DFT results

1. 2H-AlN, point defect Si(N), charge +2, spin 3/2, about C3v symmetry, nucleus: Al with 4 N at 1.85 to 1.94 Å and 1 Al at 2.61 Å, 4.6 Å from the atom with the most spin, mean of 3 alike: hybrid DFT (HSE06) (remark: the isotropic part lacks core polarization) ²⁷Al Fermi contact coupling A_iso 3.72 MHz, b(²⁷Al) = (A∥ − A_iso)/2 0.79 MHz
2. B27-BTi: DFT-PBEsol (remark: not checked against measurements) areal ballistic conductance for transport normal to the (111) plane 0.864 ×10¹⁵ S/m², average Sharvin conductance per unit area over all plane orientations 0.727 ×10¹⁵ S/m²
3. low-density amorphous structure of InGaZnO4 at 5.53 grams per cubic centimetre, In atom (neighbours O at 2.04, 2.06, 2.18, 2.29 and 2.56 Å; nearest metal Zn at 3.03 Å; 2.84 Å from the defect) at an O vacancy holding one H (charge 0; as H on metal; the missing O was bonded to 3 In and 1 Ga; nearest metals Ga at 1.9 Å, In at 2.3 Å, In at 2.5 Å, In at 2.8 Å and In at 2.9 Å): LAK on r²SCAN geometries (remark: not checked against measurements; a learned potential made the glass; the isotropic part lacks core polarization; this form is never the stable one in HSE06) ¹¹⁵In isotropic hyperfine coupling constant -10.3 MHz, smallest-magnitude principal value of the ¹¹⁵In hyperfine tensor 6.9 MHz, ¹¹⁵In HFCC (intermediate-magnitude principal component) -17.2 MHz, largest-magnitude principal value of the ¹¹⁵In hyperfine tensor -20.5 MHz
4. solid Zn(C12H27N2Si)(Et) (C12H27N2Si has SMILES CC(C)(C)[N-][Si](C)(C)CN1CCCCC1), molecular crystal, space group P-1, 2 formula units per primitive cell: PBE0-D4//rev-vdW-DF2 (remark: the same calculation in rev-vdW-DF2 missed its lab check on differences between like compounds) static sublimation energy without vibrational contributions 102.4 kJ/mol, ΔH_subl at 298 K (est., static energy less 2RT) 97.4 kJ/mol, D4 term of the sublimation energy excluding zero-point and thermal effects 115.1 kJ/mol
5. adsorbate-free Ir (111) facet, surface Ir atom (bonded to 9 Ir, and to Si of the adsorbate; 0.1 Å above the adsorbate-free surface's top heavy atom; one of 2 alike) beside reacted SiH2I2 (split into SiH (on Ir), H (on Ir) and 2 × I (on Ir)), coverage 0.98 per nm²: r²SCAN on r²SCAN+rVV10 geometries (remark: other products may be lower) initial-state Bader charge of Ir (no core hole) -0.48 e, net Bader charge of the core-ionized iridium atom, core-hole charge included -0.59 e, range of initial-state Ir 4f7/2 core-level shifts among like atoms (max − min) 0.09 eV
6. the gas-phase reaction C6H5NH2 + Si(CH3)(OSiH3)3 → CH4 + Si(OSiH3)3(NHC6H5), second reactant: a molecular model of a methyl; surface modeled: a low-k organosilicate: ωB97M-V//ωB97X-D3(BJ) (remark: not checked against measurements) H(products) − H(reactants) at 298 K -70.7 kJ/mol, Gibbs free energy of the products relative to the reactants at 100 °C and 1 bar -56.1 kJ/mol, Gibbs free energy of the products relative to the reactants at 200 °C and 1 bar -51.2 kJ/mol, Gibbs free energy of the products relative to the reactants at 300 °C and 1 bar -46.0 kJ/mol, Gibbs free energy of the products relative to the reactants at 400 °C and 1 bar -40.7 kJ/mol
7. gas-phase reaction RhCl(PF3)2 → Rh(PF3)2 + Cl: a collision-limit estimate on CCSD(T)//PBE0-D3(BJ) with Lindemann falloff (remark: not checked against measurements) common logarithm of an upper bound to k in s⁻¹ at 300 °C, N2 bath gas at 100 Pa -15.5
8. the reaction Ru(cyclo[CH2CHCHCHCHCH])* → Ru* + cyclo[CH2CHCHCHCHCH]* on Ru(0001) precovered with 9.8 O per nm², 1.02 nm² cell: harmonic transition-state theory on r²SCAN+rVV10//rev-vdW-DF2 (remark: the same calculation in rev-vdW-DF2 missed its lab check on clean surfaces' barriers; the layer rearranges into a higher form than its reference, and a lower one may exist; an adsorbed state may be short-lived; the barrier may be too high, as the path starts above the reactants' lowest state; DFT didn't follow the whole path) log10 of the reverse rate constant in s⁻¹ at 300 °C, per site at unit coverages -5.0
9. (NH2 + H)/Si(100)-(2×1) at one pair per dimer with all NH2 along the same edge of the row, reaction N-H* + GaMe3 → N-GaMe2* + CH4 (first ligand exchange), 1.18 nm² cell: r²SCAN+rVV10 d_Ga–N (newly formed bond, final state) 1.92 Å
10. free-standing Hf0.5Zr0.5O2 slab (parent phase: tetragonal P42/nmc, orientation: (110), cation layers: 6), indexed on a 3.6 × 3.6 × 5.2 Å cell, Hf and Zr in alternate planes, at -3% biaxial strain, bare: r²SCAN+rVV10 (remark: not checked against measurements) E_bulk(parent crystal, same strain) − E_bulk(monoclinic P21/c, unstrained) 188.8 meV per cation
11. HfSiO4 (I41/amd), vacancy of O, charge -1, spin 1/2, about Cs symmetry, nucleus: Hf with 7 O at 2.14 to 2.76 Å, with the most spin: hybrid DFT (HSE06) (remark: hardly checked against measurements for such a metal; this charge is never the stable one; the orbital term is left out, and may be large; the isotropic part lacks core polarization) hafnium-177 hyperfine interaction tensor eigenvalue closest to zero -39.5 MHz, ¹⁷⁷Hf HFC principal value Aii (second largest in magnitude) -44.7 MHz, principal component of A(¹⁷⁷Hf) with the largest absolute value -69.4 MHz
12. the gas-phase reaction GaCl2(OiPr) → GaCl2(OH) + propene: r²SCAN-D4//PBE0-D3(BJ) (remark: not checked against measurements) one-step enthalpic barrier at 298 K 216.7 kJ/mol
13. gas-phase dissociative ionization e⁻ + i-C3F7CN → i-C3F7⁺ + CN + 2 e⁻, parent molecule: heptafluoroisobutyronitrile: PBE0-D3(BJ)//ωB97X-D3(BJ) thermodynamic threshold energy at 0 K 14.72 eV
14. wurtzite AlN with Sc on 4.17% of the cation sites, stress-free, one quasi-random Al46Sc2N48 cell: DFT-PBEsol cell length a 3.131 Å, cell length c 4.991 Å
15. isolated neutral C–Ni diatomic system, lowest electronic state found, relative to the separate atoms: scalar-relativistic LDA (remark: not checked against measurements) interaction energy at a separation of 0.8 Å 48.31 eV, interaction energy at a separation of 0.9 Å 25.21 eV, interaction energy at a separation of 1 Å 11.97 eV, interaction energy at a separation of 1.1 Å 3.980 eV, interaction energy at a separation of 1.2 Å -0.890 eV, interaction energy at a separation of 1.3 Å -3.746 eV
16. SiCl4(a) → SiCl3(a) + Cl(a) on the Si-terminated (111) face of CoSi2: harmonic transition-state theory on optB88-vdW//rev-vdW-DF2 (remark: the same calculation in rev-vdW-DF2 missed its lab check on barriers) base-10 logarithm of the forward reaction rate constant in s⁻¹ at 200 °C 0.4, base-10 logarithm of the forward reaction rate constant in s⁻¹ at 300 °C 2.5, base-10 logarithm of the forward reaction rate constant in s⁻¹ at 400 °C 3.9, log10 of the reverse rate constant in s⁻¹ at 300 °C, per site at unit coverages -3.6, log10 of the reactive uptake coefficient per gas-surface collision at T = 300 °C -9.1
17. vanadium vacancy on the silicon/vanadium-terminated (11-20) face of C40-type VSi2, ideal cut, lowest-energy termination: RPBE (remark: not checked against measurements; a lower form of the defect may exist; uses lower magnetic states in which it wasn't relaxed; this ideal face wouldn't be stable in equilibrium) 300 °C effective formation energy referred to the bulk crystal at stoichiometry 0.24 eV
18. B3 AlAs, point defect Ru(Al), charge +1, no free-carrier scattering, 1e20 defects/cm³: PBEsol (partly with r²SCAN force constants) + T-matrix and Boltzmann transport (remark: the same calculation in r2SCAN missed its lab check on dopants that give free carriers; the defect's scattering is probably a little low) suppression of the phonon thermal conductivity at room temperature 48 %, Δ(1/κ) at room temperature 13 m K/kW
19. La:HfO2 in the non-polar Pbcn phase, with La on 12.5% of cation sites and compensating V_O on 3.12% of O sites, stress-free, one quasi-random Hf28La4O62 cell: r²SCAN+rVV10 (remark: not checked against measurements) relative energy with respect to the ferroelectric Pca2_1 phase 50.7 meV per formula unit
20. C (Fd-3m), F on C's site, charge +2, 1 unpaired electron, no free-carrier scattering: r²SCAN + T-matrix and Boltzmann transport (remark: this method missed its lab check on dopants that give free carriers; leaves out scattering by the defect's spin or reorientation; rough, as it's largely extrapolated to long waves) phononic thermal conductivity at room temperature with 1 × 10²¹ defects per cubic centimetre 219 W m⁻¹ K⁻¹
21. α-cristobalite SiO2(101) with 4.9 single silanols per nm², In atom (in C2H8HfInO3; bonded to 2 C and 2 O) of the adsorbed product of the step Hf-O-H* + InMe3 → Hf-O-InMe2* + CH4 (earlier: HfCl4 binds at O-H and loses Cl as HCl, then H2O replaces the grafted group's Cl with OH, releasing HCl (three times)), coverage 0.61 per nm²: HSE06 ΔSCF on r²SCAN+rVV10 geometries (remark: not checked against measurements; the product may have lower forms) indium 3d5/2 core-electron binding energy relative to that of In bonded to 3 C in an isolated In(CH₃)₃ molecule 0.07 eV
22. reaction MoH2Cp2* → MoH2(cyclo[CCHCHCHCH])(Cp)* + H* on Mo(110) precovered with 1.7 (Cp) per nm², 1.75 nm² cell: RPBE//rev-vdW-DF2 (remark: the clean surface's value is doubtful) transition-state energy relative to that on the clean surface, both referenced to the gas phase 1.01 eV
23. hexagonal CW (#187), r2SCAN structure: LAK + Boltzmann transport with a constant mean free path (remark: the same calculation in r2SCAN missed its lab check) low-field ordinary Hall constant at 295 K for a field applied along the a direction (positive if hole-like) 12.1 ×10⁻¹⁰ m³/C, low-field ordinary Hall coefficient RH at 295 K for B ∥ c 18.7 ×10⁻¹⁰ m³/C, directional mean of the ordinary Hall coefficient for ωcτ ≪ 1 at 295 K (RH < 0 for electrons) 14.3 ×10⁻¹⁰ m³/C
24. CuAu-ordered GaAlAs2 (P-4m2), Ru on Al's site, an ordered alloy: DD-RSH-CAM Ru–As nearest-neighbour bond length for charge -2 2.44 Å, Ru dopant offset from the lattice site at q = -2 0.01 Å